Computed values

With DFT-PBE, we obtain for Li substituting for Ni in Heusler Ni2MnSb in Fm-3m (6.25% Li) a mean density of states in a window of roughly ±0.4 eV centred on E<sub>F</sub> of 0.554 states/eV per atom, a spin polarization near the Fermi level of -11.64 %, a cell spin magnetic moment of 31.71 Bohr magnetons and a maximum site-projected spin moment of 3.618 Bohr magnetons. With DFT-r2SCAN, we obtain for A15 Nb3Sn in Pm-3n a mean density of states in a window of roughly ±0.4 eV centred on E<sub>F</sub> of 1.095 states/eV per atom. With r2SCAN+D3(BJ), we obtain for tetragonal Zr<sub>3</sub>WO<sub>8</sub> in P-4m2, tetragonal a mean density of states in a window of roughly ±0.4 eV centred on E<sub>F</sub> of 0.284 states/eV per atom. Calculations on trigonal TaNb<sub>2</sub>C<sub>3</sub> in P-3m1, trigonal with DFT-PBEsol yield a mean density of states in a window of roughly ±0.4 eV centred on E<sub>F</sub> of 0.338 states/eV per atom. Calculations on the neutral Ge self-interstitial (Ge<sub>i</sub>) in monoclinic PtPd<sub>3</sub>SiGe<sub>3</sub> in Pm, monoclinic (supercell of 32 atoms) with DFT-PBE yield a mean density of states in a window of roughly ±0.4 eV centred on E<sub>F</sub> of 0.310 states/eV per atom. With DFT-PBE, we obtain for substitutional Ga on the Pt site (Ga<sub>Pt</sub>) (11-fold site) in orthorhombic NbPt<sub>2</sub>Al<sub>3</sub> in Pmc2<sub>1</sub>, orthorhombic (1-in-8 replacement) a mean density of states in a window of roughly ±0.4 eV centred on E<sub>F</sub> of 0.465 states/eV per atom. With DFT (LDA), we obtain for substitutional Zr on the Nb site (Zr<sub>Nb</sub>) (site 3 of 3) in trigonal NbSiC<sub>2</sub> in P3m1, trigonal (1-in-9 replacement) a mean density of states in a window of roughly ±0.4 eV centred on E<sub>F</sub> of 0.355 states/eV per atom. Calculations on a neutral vacant Li site (Va<sub>Li</sub>) in hexagonal Li<sub>2</sub>ZnVO<sub>4</sub> in P-6m2, hexagonal (supercell of 32 atoms) with DFT-PBE yield a mean density of states in a window of roughly ±0.4 eV centred on E<sub>F</sub> of 0.117 states/eV per atom.